DFT results

Q: What does transition-state theory on r2SCAN+rVV10 give for the reaction Si-C + HCl → Si-Cl + H-C of one molecule with one Si-C bond in Si36N22C28H54 model of a-SiCN:H at 39 at% H (at a typical Si–C linkage of 1.87 Å, target Si bonded to 1 N and 3 C, leaving C to 2 H and 2 Si, with Si–C–X angles of 105°, 113° and 117°) (remark: not checked against measurements; the glass is a bond-switching model; the highest of 2 saddles; no tunnelling or back reaction)?
A: The log10 of the frequency factor in s⁻¹ at 25 °C, zero-point term included is 10.2, the intrinsic rate constant at 400 °C with the molecule in place at the bond (log10 of the value in s⁻¹) is -5.6, the base-10 logarithm of the per-bond reaction rate in s⁻¹ under equilibrium with the gas phase (p = 1 bar, T = 400 °C) is -9.0, the log10 of the frequency factor in s⁻¹ at 400 °C, zero-point term included is 10.6, the intrinsic rate constant at 900 °C with the molecule in place at the bond (log10 of the value in s⁻¹) is 1.4 and the base-10 logarithm of the per-bond reaction rate in s⁻¹ under equilibrium with the gas phase (p = 1 bar, T = 900 °C) is -2.8.